First-principles data

According to RPBE//rev-vdW-DF2, SiCl(CH3)3* → Si(CH3)3* + Cl* on W(110) (remark: the reactant is unbound in this method, so this means little) has an intrinsic activation energy of the surface step, from the adsorbed reactant of 0.71 eV.

At the RPBE on rescaled r2SCAN geometries level, a free-standing wire, 1.07 nm across and running along [111], of nickel monoaluminide [Pm-3m, cubic] (38 atoms per unit cell, composition Al19Ni19) (remark: this method missed its lab check on elements' work functions) shows a WF of 4.54 eV.

At the DFT-r2SCAN level, H replacing O (H_O) in antiferroelectric lead zirconium oxide (occupying the 4g lattice site, which has 2 zirconium and 1 lead nearest neighbours at 2.21 Å on average) shows a nearest-neighbour distance d_NN of H (neighbour: Zr), charge +1 of 2.21 Å, a H displacement from the ideal lattice site, charge state +1 of 0.01 Å, a nearest-neighbour distance d_NN of H (neighbour: Zr), charge -1 of 2.15 Å and a H displacement from the ideal lattice site, charge state -1 of 1.17 Å.

According to one-shot HSE06 on r2SCAN+rVV10 orbitals and geometries, a vacuum-separated ZrO2 (001) slab containing 6 cation planes and constructed from the tetragonal structure (space group P42/nmc) (orientation given for a 3.6 × 3.6 × 5.2 Å bulk cell, 1×2 slab cell, adsorbate-free) (remark: not checked against measurements; the k-mesh can miss a band edge) has a mean ionization potential (IP) of the top and bottom surfaces of 8.37 eV, an electron affinity averaged over both surfaces of 3.24 eV and a computed band gap E_g (counting any surface states) of 5.1 eV.

According to LAK on r2SCAN geometries, a Ga atom (neighbours O at 1.80, 1.86 and 1.89 Å; nearest metal Ga at 2.92 Å; 1.84 Å from the defect) with the most spin in its sphere at an O vacancy (charge +1; the missing O was bonded to 1 In and 3 Ga; nearest metals Ga at 1.8 Å, Ga at 1.8 Å, Ga at 2.3 Å, In at 2.8 Å and Ga at 3.1 Å) in amorphous In-Ga oxide (In:Ga = 1:2) (remark: not checked against measurements; a learned potential made the glass; the isotropic part lacks core polarization; this form is never the stable one in HSE06) has an isotropic ⁶⁹Ga hyperfine interaction A_iso of 2187 MHz, a ⁶⁹Ga hyperfine tensor eigenvalue closest to zero of 2110 MHz, an intermediate-magnitude principal value of the ⁶⁹Ga hyperfine tensor of 2112 MHz and a principal value of A(⁶⁹Ga) with the largest magnitude of 2340 MHz.

At the DFT-r2SCAN level, a free-standing 1.18 nm thick (111) film of Al3Sc [Pm-3m] (5 atomic layers, with 3.5 H atoms/nm² adsorbed in an ordered layer on the top face) shows a separation of atomic planes 1 and 2 from the top after relaxation of 2.404 Å, a separation of atomic planes 2 and 3 from the top after relaxation of 2.386 Å and a separation of atomic planes 3 and 4 from the top after relaxation of 2.380 Å.

At the DFT-HSE06 level, the Cl_O defect in a-In-Ga-Zn-O with a cation ratio of In:Ga:Zn = 3:2:1 (nearest neighbors of the original O atom: Ga (1.89 Å), Zn (1.94 Å), In (2.18 Å), In (2.49 Å)) (remark: a learned potential made the glass; not checked against measurements; one site in one model) shows a charge-state transition level (-/+) under the CBM of -1.30 eV.

According to transition-state theory on rev-vdW-DF2//r2SCAN+rVV10, (ethylcyclopentadienyl)(pyrrolyl)ruthenium adsorbed on clean Mo(110) (1.12 nm² surface unit cell) (remark: this method missed its lab check on desorption; the adsorbed molecule has a nearly broken bond) has an Arrhenius activation energy for molecular desorption (250 °C) of 4.25 eV, a log10(k_des/s⁻¹) for molecular desorption at 150 °C of -32.5, a log10(k_des/s⁻¹) for molecular desorption at 250 °C of -22.8, a log10(k_des/s⁻¹) for molecular desorption at 350 °C of -16.3 and a log10(k_des/s⁻¹) for molecular desorption at 450 °C of -11.6.

At the DD-r2SCAN level, the H-C pair (H_i–C_O) in monoclinic hafnium dioxide [P21/c, monoclinic] (on O bonded to 3 Hf at 2.08 Å on average, magnetization 1 μB per cell at charge +2 and 0 μB per cell at charge +1) (remark: it has rearranged away from the named sites; one charge is never the lowest (negative U)) shows a generalized coordinate change ΔQ, charge states +2/+1 of 2.41 amu^½ Å and a maximum ionic displacement between the +2 and +1 charge states of 0.23 Å.

According to r2SCAN+rVV10, the reaction [C4H9O3P]H* + Ru(EtCp)(dmpd) → [C4H9O3P]Ru(EtCp)* + Hdmpd (Ru(EtCp)(dmpd) = (2,4-dimethylpentadienyl)(ethylcyclopentadienyl)ruthenium) at a full inhibitor layer of butylphosphonic acid (bound by BuPO3H2 + OH* → PC4H10O3* + H2O; 0.7 per nm²) on amorphous SiO2 with a methylated surface, used as a model of SiOCH, having 2.8 Si-CH3 and 1.4 OH per square nanometer (1.45 nm² surface unit cell) (remark: not checked against measurements; one patch of a glass that a learned potential made; the slab may have a lower form; the top may be a constrained point on the way into the layer) has an E_TS relative to the separated reactants of 0.82 eV.

According to HSE06 on r2SCAN geometries, an In atom (bonded to 5 O; 3.89 Å from the defect) at an O vacancy holding one H (charge +1; as H on metal; the missing O was bonded to 3 In and 1 Zn; nearest metals Zn at 1.9 Å, In at 2.1 Å, In at 2.2 Å, In at 2.4 Å and In at 3.6 Å) in a-In–Ga–Zn–O with cation ratio In:Ga:Zn = 4:1:1 (remark: such values missed their lab check, which had only other elements; a learned potential made the glass) has a ¹¹⁵In C_Q of -177 MHz.

At the r2SCAN+rVV10//PBE0-D3(BJ) level, the gas-phase reaction SiI3N(C(CH3)(NCH3))(CH3) → SiIN(C(CH3)(NCH3))(CH3) + I2 (remark: not checked against measurements) shows a molar enthalpy of reaction at 298 K of 254.0 kJ/mol.

At the ωB97M-V//ωB97X-D3(BJ) level, the gas-phase dissociation WO3⁻ → WO2 + O⁻ (remark: not checked against measurements; spin-contaminated) shows a fragmentation energy at 0 K of 8.14 eV.

At the PBE0-D3(BJ)//ωB97X-D3(BJ) level, the gas-phase dissociative ionization e⁻ + HfCl3(OEt) → HfCl2(OEt) + Cl⁺ + 2 e⁻ (remark: not checked against measurements) shows a thermochemical reaction threshold ΔE(0 K) of 18.22 eV.

According to r2SCAN+rVV10, AlCl3 on AlN(0001) with F:top-Al = 3:4 (adsorbed without dissociation, 1.00/nm²) (remark: not checked against measurements; partly dissociated, with a bond stretched by over 18%; the slab has an unscreened polarization field; counts from the monomer, though the vapour can be largely dimers; at best metastable, as a reacted form is lower in r2SCAN+rVV10; a bond of the surface opens) has an E_slab+ads − E_slab − E_ads,free of -3.79 eV.

According to r2SCAN on PBEsol geometries, atomic site-swapping disorder in dinickel silicide [Pnma, orthorhombic] (long-range atomic order 0.91, ordered limit 1, random limit 0) has an approximate Si share of the projected DOS at the Fermi level of 7 % and an approximate Ni share of the projected DOS at the Fermi level of 93 %.

According to r2SCAN-D4//PBE0-D3(BJ), the gas-phase reaction Mg(OtBu)2 + NH3 → Mg(NH2)(OtBu) + tBuOH (remark: not checked against measurements; the saddle lies below the separated products; the reactants first form a complex; the barrier from the reactants' complex may be much higher) has a one-step barrier height in enthalpy at 298 K with respect to the free reactants of -47.4 kJ/mol.

At the HSE06 on r2SCAN geometries level, an In atom (bonded to 5 O; 3.19 Å from the defect) at an O vacancy holding two H (charge +2; as one H on metal and a hydroxyl; the missing O was bonded to 1 Ga and 2 Zn; nearest metals Ga at 1.8 Å, Zn at 1.9 Å, Zn at 2.9 Å, Ga at 3.3 Å and Zn at 3.4 Å) in a-In–Ga–Zn–O with cation ratio In:Ga:Zn = 1:1:4 (remark: such values missed their lab check, which had only other elements; a learned potential made the glass) shows a ¹¹⁵In C_Q of -260 MHz.

According to a collision-limit estimate on ωB97M(2)//PBE0-D3(BJ), the gas-phase reaction FeBr → Fe + Br (remark: not checked against measurements; a ground state's spin is unsure) has a common logarithm of an upper bound on the high-pressure-limit rate constant in s⁻¹ at 200 °C of -17.2, a common logarithm of an upper bound on the high-pressure-limit rate constant in s⁻¹ at 300 °C of -11.6 and a common logarithm of an upper bound on the high-pressure-limit rate constant in s⁻¹ at 400 °C of -7.7.

According to transition-state theory on r2SCAN+rVV10, the reaction Si-O + HF → Si-F + H-O of one molecule with one Si-O bond in amorphous SiO2 containing one OH for every six silicon atoms (simulated as Si36O75H6) (single reaction site picked for a low TS: breaking bond 1.64 Å, first shell of attacked Si 4 O, first shell of leaving O 2 Si, angle at leaving atom 120°) (remark: not checked against measurements; the glass is a bond-switching model; no tunnelling or back reaction) has a decadic logarithm of the kinetic prefactor in s⁻¹ with the zero-point vibrational term at 25 °C of 13.3, a log10 of the rate constant in s⁻¹ from the pre-reaction complex at 400 °C of 5.0, a decadic logarithm of the kinetic prefactor in s⁻¹ with the zero-point vibrational term at 400 °C of 12.7, a log10 of the rate constant in s⁻¹ from the pre-reaction complex at 900 °C of 8.1 and a decadic logarithm of the kinetic prefactor in s⁻¹ with the zero-point vibrational term at 900 °C of 12.5.

According to rev-vdW-DF2 on r2SCAN+rVV10 geometries, isolated Rh atom on free-standing monolayer 1H-MoS2 containing a tilt grain boundary of misorientation angle 21.8° made of 5- and 7-membered rings with S-S homoelemental bonds (remark: not checked against measurements; assumes that the spin changes freely; leaving the opening costs more) has an energy barrier for passing through the monolayer from its lowest-energy site of 1.76 eV.

At the B2GP-PLYP-D3(BJ)//ωB97X-D3(BJ) level, the gas-phase ion-pair formation e⁻ + GeH2(CF3) → GeH(CF3)⁺ + H⁻ + e⁻ (remark: not checked against measurements) shows a thermochemical reaction threshold ΔE(0 K) of 11.18 eV.

At the r2SCAN+rVV10 level, the reaction HfCp(NMe2)3 → Hf(C5H5)(NMe2)2* + NMe2* (dissociative adsorption) on unpassivated Si(100) p(2×2) surface with buckled dimers (surface cell area 1.18 nm²) (remark: the saddle covers only a later part of the step) shows a d(Hf–Si) at the TS (bond formed) of 2.85 Å, a d(N–Si) at the TS (bond formed) of 1.81 Å, a transition-state interatomic distance of the Hf–N bond broken in the reaction of 3.06 Å and a lower bound on the imaginary frequency of the transition state of 26 cm-1.

According to r2SCAN+rVV10, polar orthorhombic (Pca2_1) ZrO2, Gd on 6.25% of cation sites, Ga on 6.25% of cation sites, compensating O vacancies on 3.12% of O sites (no applied stress, random alloy modelled by one Zr28Gd2Ga2O62 SQS, single-domain, axis convention: 1 the longest axis, 3 parallel to P on the fluorite-referenced branch) (remark: not checked against measurements) has an elastic tensor component C44 of 65 GPa, an elastic tensor component C55 of 39 GPa and an elastic tensor component C66 of 69 GPa.

According to a collision-limit estimate on ωB97M-V//PBE0-D3(BJ), the gas-phase reaction Ru(dmap)3 → Ru(dmap)2 + dmap (dmap: 1-dimethylamino-2-propoxo) (remark: not checked against measurements; a ground state's spin is unsure) has a common logarithm of an upper bound on the high-pressure-limit rate constant in s⁻¹ at 200 °C of -7.7, a common logarithm of an upper bound on the high-pressure-limit rate constant in s⁻¹ at 300 °C of -2.5 and a common logarithm of an upper bound on the high-pressure-limit rate constant in s⁻¹ at 400 °C of 1.2.

At the DFT-HSE06 level, a-Al2O3/a-InGa3Zn2O8 interface with a nearby oxygen vacancy (4-coordinated site (all Al) in amorphous Al2O3, 5.2 Å away from interface 1) (remark: one site in one model; this method missed its lab check) shows an isotropic 27Al hyperfine parameter at the most spin-polarized atom in charge state +1 of 564.7 MHz.

At the optB86b-vdW level, a 5-layer stack of BN in Ab Ca Bc Cb Bc stacking (site order: bottom to top, uppercase = anion) (remark: not checked against measurements) shows a computed band gap E_g of 4.2 eV.

At the r2SCAN+rVV10 level, Au (single atom) / free-standing pristine hexagonal SiO2 bilayer (remark: not checked against measurements) shows an energy barrier for passing through the monolayer from its lowest-energy site of 0.91 eV.

According to DFT-PBEsol, interstitial N at the Al3Sc(111)/Ti(0001) coincidence interface (one impurity atom per 0.87 nm², near-coincidence match of 1:4 surface cells, in-plane rotation 0°, misfit accommodated by straining the titanium -1.6% and -1.6%) (remark: not checked against measurements; an idealized interface, with no sites tried inside the Ti) has a most negative segregation energy from an interstitial site in bulk Al3Sc (negative if segregation is favoured) of -1.66 eV.

At the r2SCAN-D4//ωB97X-D3(BJ) level, gas-phase NH2⁺ formation via e⁻ + TeCl(NH2) → TeCl + NH2⁺ + 2e⁻ (remark: not checked against measurements) shows a thermochemical reaction threshold ΔE(0 K) of 13.31 eV.

At the r2SCAN+rVV10 level, Si-doped monoclinic ZrO2 (P21/c) with 6.25% of cation sites substituted (polar-phase (001) in-plane lattice, ε_∥ = 0%, this phase in its lowest-energy epitaxial orientation, single quasirandom Zr30Si2O64 supercell) (remark: not checked against measurements) shows a short lattice constant of the pseudocubic cell of 5.049 Å, an intermediate pseudocubic lattice parameter of 5.306 Å and a longest edge of the pseudocubic cell of 5.374 Å.

At the DFT-r2SCAN level, Si replacing Hf (Si_Hf) in ordered Hf0.5Zr0.5O2 [Pc, monoclinic] (ordered alloy, ground-state structure in each charge state) (remark: not checked against measurements) shows a relaxation volume in charge state -1 with the Fermi level at the valence band maximum of 3.2 Å3 and an Ω_rel for q = -1 with E_F at the conduction-band minimum of 1.1 Å3.